Calculated properties

Within DFT-r2SCAN, Re at the Cu(111)/3C-SiC(111) coincidence interface with Si-terminated SiC (solute substitution for Cu at a distance of 0.7 Å from the interface plane, one solute per 0.72 nm², 13:9 surface-cell coincidence, 13.9° rotation, strain on SiC -1.4% and -1.4%) (remark: not checked against measurements; an idealized interface, with no sites tried inside the SiC) is found to have an impurity segregation energy with respect to the substitutional position in bulk Cu (negative = attractive) of -0.80 eV. Within r²SCAN+rVV10, the band of the antisymmetric deformation of SiH3 bonded to Si (2 modes per cell) at the reacting site after the step SiH3Cl(g) → SiH3* + Cl* (at the two atoms of one dimer (bare Si and bare Si)) on (2×1) Si(001) with H termination everywhere else (2.4 nm² supercell) (remark: not checked against measurements; the product may have lower forms) is found to have an IR intensity per cell with the field normal to the surface of 1.1 km/mol. Within r²SCAN ΔSCF, an In atom (neighbours O at 2.16, 2.18, 2.21, 2.29, 2.39 and 2.60 Å; H at 1.84 Å; nearest metal In at 3.28 Å; 1.84 Å from the defect) at interstitial H (charge -1; as H on metal; nearest metals In at 1.8 Å, In at 2.1 Å, In at 2.3 Å, In at 2.8 Å and In at 3.5 Å) in amorphous In-Ga mixed oxide with a molar In-to-Ga ratio of 3:1 (remark: not checked against measurements; a learned potential made the glass; usually not the lowest form at this charge; without the cell's charged background, about 0.2 eV higher per unit of positive charge) is found to have an In 3d chemical shift in binding energy, referenced to the average of all In sites in the defect-free film of 0.00 eV. Within DD-PBE0 on HSE06 geometries, the Al_Sn–Zn_Sn pair in rutile tin dioxide (charge -2, spin 1/2, about Cs symmetry, nucleus: Sn with 6 O at 2.02 to 2.09 Å, 4.8 Å from the atom with the most spin) (remark: the isotropic part lacks core polarization) is found to have a Fermi contact term of the ¹¹⁹Sn hyperfine interaction of 16.0 MHz and an anisotropic ¹¹⁹Sn hyperfine coupling constant b (A∥ = a + 2b) of 0.42 MHz. An O atom (bonded to 4 In; 3.68 Å from the defect) at an O vacancy holding one H (charge -1; as H on metal; the missing O was bonded to 3 In; nearest metals In at 1.8 Å, In at 2.1 Å, In at 2.4 Å, In at 3.4 Å and In at 3.6 Å) in amorphous In-Zn mixed oxide with a molar In-to-Zn ratio of 5:1 was studied in DFT-r2SCAN (remark: not checked against measurements; a learned potential made the glass; it may ionize in a larger cell; metals trap two of the electrons, and in HSE06 such forms are almost never as stable as charge +1; without the cell's charged background, about 0.2 eV higher per unit of positive charge; with the core hole its sign may differ), where its initial-state ΔBE(O 1s) vs. the O mean in the defect-free film equals 0.01 eV and its O 1s BE shift (initial state only, same atom, defective minus pristine) equals -0.15 eV. The band of the Si-O stretch of O bonded to two Al and Si (one mode per cell) at the reacting site after the step O-H* + O-SiMe2(NMe2)* → (O)2SiMe2* + HNMe2 (earlier: SiMe2(NMe2)2 binds at O-H and loses NMe2 as HNMe2) on OH-terminated α-Al2O3(0001) with 15.3 bridging OH nm⁻² (1.4 nm² supercell) was studied in rev-vdW-DF2 (remark: such values missed their lab check in r2SCAN+rVV10; the product may have lower forms), where its harmonic vibrational wavenumber ν̃ equals 953 cm⁻¹. Within harmonic transition-state theory on rev-vdW-DF2, the reaction Ti(CH3NCH2)(N(CH3)2)Cl2* → Ti(N(CH3)2)Cl2* + CH3NCH2* on Si-terminated C49-TiSi2(021) (axes a < c < b) (remark: this method missed its lab check on barriers) is found to have a log10 kf(200 °C) in s⁻¹ of 5.2, a log10 kf(300 °C) in s⁻¹ of 6.6, a log10 kf(400 °C) in s⁻¹ of 7.6 and a 300 °C reverse rate constant per site at unit coverages, log10(k/s⁻¹) of 7.7. Within HSE06 ΔSCF on r²SCAN+rVV10 geometries, an N atom (in ClH3NSi; bonded to 2 H and Si; accepting an H bond from O, donating an H bond to O) of the adsorbed product of the step O-SiHCl2* + NH3 → O-SiHCl(NH2)* + HCl (earlier: SiHCl3 binds at O-H and loses Cl as HCl) on SiO2(101) (α-cristobalite, single SiOH: 4.9 nm⁻²) (areal coverage of 0.61 per square nanometer) (remark: its lab check passed, but had no case like this; the product may have lower forms) is found to have a binding energy Eb of the nitrogen 1s level with respect to the vacuum level of the surface without adsorbates (calibrated to one measured line) of 405.00 eV. gaseous WOCl4(PMe3) (name: tetrachlorooxo(trimethylphosphine)tungsten) was studied in G0W0@ωB97X-D3(BJ)//ωB97X-D3(BJ) (remark: not checked against measurements), where its electron binding energy of occupied level 19, numbered downward from the highest with degenerate levels taken together equals 14.7 eV, its electron binding energy of occupied level 20, numbered downward from the highest with degenerate levels taken together equals 15.1 eV, its electron binding energy of occupied level 21, numbered downward from the highest with degenerate levels taken together equals 15.9 eV, its electron binding energy of occupied level 22, numbered downward from the highest with degenerate levels taken together equals 16.4 eV, its electron binding energy of occupied level 23, numbered downward from the highest with degenerate levels taken together equals 18.9 eV and its electron binding energy of occupied level 24, numbered downward from the highest with degenerate levels taken together equals 23.4 eV. an isolated Os adatom on the bare AlN(10-10) surface was studied in transition-state theory on HSE06//r²SCAN+rVV10 with r²SCAN+rVV10's prefactor (remark: the same calculation in r2SCAN+rVV10 missed its lab check on barriers; assumes that the spin changes freely along the path; functionals disagree on its spin), where its hop frequency per pathway in the second easiest direction at 25 °C equals 2.4e-11 s⁻¹, its hop frequency per pathway in the second easiest direction at 100 °C equals 1.3e-06 s⁻¹, its hop frequency per pathway in the second easiest direction at 250 °C equals 0.30 s⁻¹ and its hop frequency per pathway in the second easiest direction at 400 °C equals 290 s⁻¹. Within BEEF-vdW on rescaled rev-vdW-DF2 geometries, a chemisorbed atomic O layer on the Ru(10-11) surface (θ_O = 4.5 atoms/nm²) (remark: the same calculation in rev-vdW-DF2 missed its lab check on pure metals) is found to have a layer adsorption energy per O atom, referenced to H2O(g) minus H2(g), exothermic negative of -0.37 eV. Mn_Si in 3C-silicon carbide (F-43m) (spin magnetic moments of 3 and 4 μB in charge states 0 and -1, respectively) was studied in DFT-HSE06 (remark: such values missed their lab check), where its energy released on relaxing charge state 0 from the equilibrium geometry of charge state -1 to its own equals 0.33 eV, its Huang–Rhys S of the final charge state 0 after a vertical transition at the geometry of charge state -1 equals 5.0, its effective phonon energy ħΩ in charge state 0, along the 0/-1 configuration coordinate equals 58 meV, its energy released on relaxing charge state -1 from the equilibrium geometry of charge state 0 to its own equals 0.37 eV, its Huang–Rhys S of the final charge state -1 after a vertical transition at the geometry of charge state 0 equals 5.4 and its effective phonon energy ħΩ in charge state -1, along the 0/-1 configuration coordinate equals 61 meV.